Computed values

r2SCAN+U gives Mn₃Cr₂SnP₆O₂₄ [P1] an effective mass of electrons at an angle of 5° to [01−1] of 3.9 m₀ and an electron effective mass me* at 5° from a of 5.6 m₀.
r2SCAN predicts that AmPtSr₂O₆ [P2₁/c] has an electron effective mass along [010] of 2.0 m₀, an electron effective mass along a of 2.7 m₀ and an effective mass of electrons along the ab-plane normal of 19 m₀.
r2SCAN+rVV10 gives C₁₂H₈O₄ [P-1] an electron effective mass at 2° from the b axis of 1.0 m₀ and a me* at 17° from the ab-plane normal of 5.4 m₀.
r2SCAN gives Cs3Hg2F7 [I4/mmm] a me* in the ab plane of 0.48 m₀ and an electron effective mass along c of 0.80 m₀.
r2SCAN gives silicon(IV) oxide [C2/m] an electron effective mass along c of 0.60 m₀, a me* (⊥ bc) of 0.69 m₀ and an electron effective mass along [010] of 0.79 m₀. When SiO2 (amorphous) is measured, the electron mass is 0.5 m_e (film, tunnelling effective mass, thermally grown thin oxide, Fowler-Nordheim tunnelling).
r2SCAN+rVV10 gives Zn₂NaRbBr₆ [C2/c] an electron effective mass me* at 2° from a of 0.37 m₀, a me* at 2° from the ab-plane normal of 0.42 m₀ and an electron effective mass along [010] of 0.50 m₀.
r2SCAN+rVV10 gives RhCdRbBr₆ [P312] a me* in the ab plane of 6.9 m₀ and an electron effective mass along c of 4.2 m₀.
r2SCAN+rVV10 gives MgCs₂I₃Br [Immm] an electron effective mass along [010] of 0.35 m₀, an electron effective mass along a of 0.41 m₀ and an electron effective mass along c of 1.0 m₀.
r2SCAN+rVV10 predicts that AgKSe [P4/nmm] has a me* in the ab plane of 0.19 m₀ and an electron effective mass along c of 0.22 m₀.
r2SCAN+rVV10 gives caesium tetraiodomercurate [P2₁/m] an electron effective mass along [010] of 0.34 m₀, a me* at 15° from c of 0.62 m₀ and an electron effective mass m* along a direction tilted 15° from the reciprocal axis a* of 1.4 m₀.
r2SCAN gives YSbF₈ [P2₁/m] an electron effective mass along [010] of 0.79 m₀, a me* at 19° from c of 0.93 m₀ and an electron effective mass m* along a direction tilted 19° from the reciprocal axis a* of 1.2 m₀.
r2SCAN+rVV10 predicts that barium triselenide [Pc] has an electron effective mass me* at 9° from a of 0.21 m₀, a me* at 9° from the ab-plane normal of 1.1 m₀ and an electron effective mass along [010] of 9.9 m₀.
r2SCAN+rVV10 predicts that ZrCs₂Br₄Cl₂ [C2/m] has an electron effective mass along [010] of 1.1 m₀, an effective mass of electrons at an angle of 25° to [101] of 10 m₀ and an effective mass of electrons at an angle of 14° to [10−1] of 21 m₀.
r2SCAN+rVV10 predicts that C₂₂H₃₀N₂O₁₂ [P-1] has an electron effective mass me* at 10° from a of 3.5 m₀, a conduction-band effective mass 11° off the ac-plane normal of 5.5 m₀ and a me* at 2° from the ab-plane normal of 29 m₀.
r2SCAN+U gives URb₂IBr₅ [Cm] an electron effective mass along [010] of 6.5 m₀, an effective mass of electrons at an angle of 15° to [10−1] of 10 m₀ and an effective mass of electrons at an angle of 21° to [101] of 17 m₀.
r2SCAN+U predicts that NiY₂GeO₆ [P2₁/c] has a me* at 11° from the ab-plane normal of 2.0 m₀, an electron effective mass along [010] of 3.0 m₀ and an electron effective mass me* at 11° from a of 3.4 m₀.
r2SCAN+U gives Fe₂OF₃ [Imma] an electron effective mass along a of 1.7 m₀ and an electron effective mass along [010] of 26 m₀.
r2SCAN+rVV10 gives C₁₄H₈CdN₄O₄ [P2₁/c] an electron effective mass me* at 2° from a of 4.2 m₀, an electron effective mass along [010] of 15 m₀ and a me* at 2° from the ab-plane normal of 39 m₀.
r2SCAN+rVV10 predicts that InSnTe3 [P-31m] has a me* in the ab plane of 0.24 m₀ and an electron effective mass along c of 0.30 m₀.
r2SCAN+rVV10 predicts that CsAgCu2I4 [I222] has an electron effective mass along a of 0.30 m₀, an electron effective mass along [010] of 0.50 m₀ and an electron effective mass along c of 0.56 m₀.
r2SCAN+rVV10 gives K4Ce3PmS8 [R-3m] a me* in the ab plane of 1.4 m₀ and an electron effective mass along c of 1.1 m₀.
r2SCAN+rVV10 gives CdBa₂Se₃ [Pnma] an electron effective mass along [010] of 0.20 m₀, an electron effective mass along a of 0.32 m₀ and an electron effective mass along c of 0.42 m₀.
r2SCAN gives MoTlLiO₄ [Cm] an electron effective mass m* along a direction tilted 13° from the reciprocal axis a* of 1.6 m₀, an electron effective mass along [010] of 1.8 m₀ and a me* at 13° from c of 1.8 m₀.
r2SCAN gives Na₅H₇Se₄O₁₈ [P-1] an effective mass of electrons at an angle of 23° to [1−1−1] of 0.59 m₀, an effective mass of electrons at an angle of 15° to [101] of 0.62 m₀ and an effective mass of electrons at an angle of 16° to [110] of 0.63 m₀.
r2SCAN predicts that Cr₂Rb₃CsO₈ [P-3m1] has a me* in the ab plane of 6.3 m₀ and an electron effective mass along c of 7.2 m₀.
r2SCAN predicts that LaCaNaH₆ [P3] has a me* in the ab plane of 1.6 m₀ and an electron effective mass along c of 0.85 m₀.
r2SCAN predicts that Tl₃CO₃F [P6₃/m] has a me* in the ab plane of 0.65 m₀ and an electron effective mass along c of 2.1 m₀.
r2SCAN predicts that Al₂BiLaO₆ [Imm2] has an electron effective mass along c of 0.34 m₀, an electron effective mass along a of 0.41 m₀ and an electron effective mass along [010] of 0.52 m₀.
r2SCAN+rVV10 gives KSbSeS [P-1] an electron effective mass me* at 7° from a of 0.15 m₀, an electron effective mass at 18° from the b axis of 1.3 m₀ and a me* at 19° from the ab-plane normal of 5.2 m₀.
r2SCAN+rVV10 predicts that InY₂Rb₃S₆ [C2/m] has an electron effective mass along [010] of 0.51 m₀ and an electron effective mass along a of 0.52 m₀.
r2SCAN+rVV10 predicts that LiRbGeBr₄ [P2₁/m] has an electron effective mass along a of 0.20 m₀, an electron effective mass along [010] of 4.7 m₀ and an effective mass of electrons along the ab-plane normal of 37 m₀.
r2SCAN+rVV10 gives C10H11NO3S [P-1] an effective mass of electrons at an angle of 4° to [1−10] of 24 m₀.